Simulation summary

formula & symmetry & case & method & remark & result \\
\hline
NiIrCl6 & P-31c & - & r²SCAN+rVV10 & - & degree of elongation of the equilibrium particle shape 1; ECS flatness 2.86; area fraction of the dominant facet family in the Wulff shape 52 %; mean surface energy of the equilibrium morphology 0.26 J m-2; E_form (5 nm NP) -0.807 eV atom⁻¹; Wadell sphericity of the Wulff polyhedron 0.79 \\
orthorhombic TiGeSi & Cmcm, no. 63 & - & r2SCAN meta-GGA & - & magnetization M 0.00 μB/atom \\
tetragonal Au4Pd7Dy & P4/mmm, no. 123 & - & RPBE & on (001) & zero-charge potential calculated with the RPBE functional 0.42 V; EDL capacitance calculated with the RPBE functional 14.2 μF/cm² \\
La3Pt4In7 & C2/m & (112) surface & r2SCAN meta-GGA & - & workfunction 3.84 eV \\
tetragonal Cd8Hg15Mg8CaS32 & I-4, no. 82 & - & HSEsol & - & volume 24.4 Å³/atom \\
hexagonal Ga2ZnMg3Tm3 & P-62m, no. 189 & hydrogen interstitial & r2SCAN meta-GGA & 4f moments left out & binding energy of a single interstitial H atom 0.23 eV; volume change on inserting one H atom 0.8 Å³; change in total cell magnetisation on addition of one hydrogen atom 0.00 μB \\
monoclinic Ti3O5 & C2/m, no. 12 & - & r2SCAN meta-GGA & - & K0 181 GPa \\
TiIn31P32 & P-43m & - & r2SCAN meta-GGA & - & volume 25.7 Å³/atom \\
Ba4TiBi4 & P-43n & - & r²SCAN+rVV10 & - & modulus of rigidity (G) 15 GPa; Young modulus 39 GPa \\
monoclinic Nd2O4 & C2/m, no. 12 & - & HSE06 hybrid DFT & - & density 6.72 g/cc; energy relative to competing phases -30 meV per atom \\
rhombohedral SnPbTe2 & R-3m, no. 166 & - & HSE06 hybrid DFT & - & computed smallest direct band-gap energy Eg,dir 0.67 eV; computed fundamental gap including spin–orbit effects 0.08 eV \\
rhombohedral ScYN2 & R-3m, no. 166 & silicon-on-scandium substitution & a hydrogen-like model (on r²SCAN's band mass) & a hydrogen-like estimate & HSE06-calculated depth ΔE of the deepest defect level from the closer of Ec and Ev 0.00 eV; EC − ED for Si (HSE06) 0.00 eV \\